DFT results

With PET-OMat-S (machine-learned potential), we obtain for HfTaNbC3 [P-3m1, trigonal] (P-3m1 site ordering, fraction of unlike pairs = 33%) a V/N of 12 Å³/atom.